Computed values

RPBE//rev-vdW-DF2 run on formation of CH3CH(CH3)CH3* and RuF4* from Ru(CH3CH(CH2)CH3)F4* and H* on the Al/Ru-terminated (110) facet of RuAl (remark: a much lower path may exist) finished: activation energy Ea (reference: reactants adsorbed separately) = 1.66 eV
r2SCAN+rVV10 run on F-terminated diamond(111) with a single F on every uppermost C atom, etch step (*C)3CF + HF(g) → (*C)2CF2 + *CH (HF breaking the C-C back bond), 0.88 nm² cell finished: C-F distance at the transition state (a bond that the reaction forms) = 1.91 Å, C-H distance at the transition state (a bond that the reaction forms) = 1.16 Å, scissile F–H bond length in the transition structure = 1.45 Å, TS bond distance of the C–C bond cleaved in the reaction = 2.26 Å, lower bound on the imaginary frequency of the transition state = 749 cm⁻¹
r2SCAN ΔSCF on r2SCAN+rVV10 geometries run on Ru(0001) surface with a 1/4 ML p(2×2) oxygen adlayer in hcp hollow sites, F atom (bonded to Ti; one of 2 alike) of intact adsorbed TiF4, coverage 0.99 per nm² (remark: not checked against measurements; a bond of the surface opens) finished: F 1s binding energy shift relative to F bonded to Ti in gas-phase TiF4 (work function of the adsorbate-free surface added) = -4.06 eV, F 1s BE shift, initial-state part (adsorbate-free surface WF added, reference: F bonded to Ti in gas-phase TiF4) = -1.39 eV, electronic relaxation part of the work-function-corrected fluorine 1s XPS shift vs. F attached to Ti in TiF4 vapour (Φ of the adsorbate-free surface added) = -2.67 eV
DD-RSH-CAM run on paraguanajuatite (bismuth selenide), Ar interstitial (Ar_i) (remark: the guest may have taken a host atom's site) finished: d_min(Ar–Bi), q = +2 = 3.34 Å
LAK on r2SCAN geometries run on non-crystalline In–Ga–Zn oxide with [In]:[Ga]:[Zn] = 10:1:1, In atom (bonded to 5 O and 1 H; to 6 O without the defect; 1.87 Å from the defect) at an O vacancy holding two H (charge 0; as two H on metals; the missing O was bonded to 2 In and 1 Ga; nearest metals In at 1.8 Å, In at 2.1 Å, Ga at 2.9 Å, In at 3.2 Å and In at 3.5 Å) (remark: such values missed their lab check, which had only other elements; a learned potential made the glass) finished: nuclear quadrupole interaction constant C_Q(¹¹⁵In) = 178 MHz
r²SCAN run on amorphous Ga-Zn oxide (Ga:Zn = 1:5), O atom (bonded to 1 Ga and 2 Zn; 2.82 Å from the defect) at an O vacancy with one H 2.3 Å away (charge -1; as H on metal; the missing O was bonded to 2 Ga and 1 Zn; the metals nearest to the vacant site are Ga at 1.6 Å, Ga at 1.8 Å, Zn at 2.5 Å, Zn at 2.9 Å and Zn at 3.3 Å) (remark: not checked against measurements; a learned potential made the glass; metals trap two of the electrons, and in HSE06 such forms are almost never as stable as charge +1; without the cell's charged background, about 0.2 eV higher per unit of positive charge; with the core hole its sign may differ) finished: O 1s BE shift (initial state only) vs. mean O BE of the defect-free film = -0.48 eV, change in the atom's initial-state O 1s binding energy on introducing the defect = -0.30 eV
DD-r2SCAN run on aluminum nitride, N–Zr defect pair (N_i–Zr_Al), in its lowest form at each charge (remark: not checked against measurements) finished: minimum eigenvalue of the elastic dipole tensor P(q = -2), electron chemical potential at the VBM (positive for a defect that expands the host) = 4.6 eV, median eigenvalue of Pij for q = -2 and EF = Ev (positive = lattice expansion) = 32.3 eV, P1 in the -2 charge state for EF = Ev (elastic dipole principal values ordered P1 ≥ P2 ≥ P3, positive for dilatation of the crystal) = 40.8 eV
CCSD(T) with a fixed core hole on r2SCAN+rVV10 geometries run on gaseous pyridine, C atom (bonded to H and 2 C; the lower in binding energy of 2 such; one of 2 alike), isolated molecule finished: ΔBE(C 1s) vs. gas-phase CH4 (reference C bonded to 4 H) = -0.10 eV
transition-state theory on r2SCAN+rVV10 run on Si(100)-(2×1) passivated with one Cl per dimer atom (two per dimer), etch step (*Ge)SiCl3 + *Si-Cl → *Ge-*Si + SiCl4(g), where the two that stay were already bonded before the step (SiCl4 leaving, with a neighbour's Cl; once the site has reacted with 2 Cl2; Ge in place of two of the site's Si neighbours), 1.18 nm² cell (remark: this method missed its lab check on barriers; includes the strain of a crowded layer) finished: base-10 logarithm of the rate constant over the barrier, in s⁻¹, at 25 °C = 7.2, base-10 logarithm of the rate constant over the barrier, in s⁻¹, at 250 °C = 10.0, base-10 logarithm of the rate constant over the barrier, in s⁻¹, at 600 °C = 11.5
HSE06 on r2SCAN geometries run on non-crystalline In–Ga–Zn oxide with [In]:[Ga]:[Zn] = 1:4:1, O atom (bonded to 1 In, 1 Ga and 1 Zn at 1.78 to 2.09 Å), defect-free, quenched sample 5 (remark: such values missed their lab check; a learned potential made the glass) finished: ¹⁷O quadrupole coupling C_Q (eQV_zz/h) = -4.70 MHz
LAK on r2SCAN geometries run on α-Ga2O3 (R-3c) with Ti on 3.12% of the Ga sites (1.3×10²¹ cm⁻³), periodic array of neutral dopants, at the undoped r2SCAN lattice, site symmetry 1, no spin-orbit coupling (remark: not checked against measurements; another form is close in energy, and other methods may prefer it) finished: change in VBM energy due to doping, with the host atom cores as reference = -0.018 eV, spectral weight retained by the valence band edge = 97 %, VBM weight on Ti = 0.1 %, VBM spin splitting (minority − majority) = 0.003 eV, doping-induced conduction band edge shift (aligned at the host cores) = 0.102 eV, unfolded spectral weight of the conduction band minimum = 97 %
r2SCAN+rVV10 run on six-coordinated surface site of ScF3(100), reaction Sc* + 3 F* + 3 Si(CH3)3(OCH3)(g) → Sc vacancy + Sc(OCH3)3(g) + 3 SiF(CH3)3(g) at a top Sc atom (originally bonded to 6 F), 1.62 nm² cell (remark: this method missed its lab check on which materials etch; includes a rearrangement of the surface; the vacancy's form may be peculiar to r2SCAN+rVV10) finished: overall energy of reaction per atom etched = 4.55 eV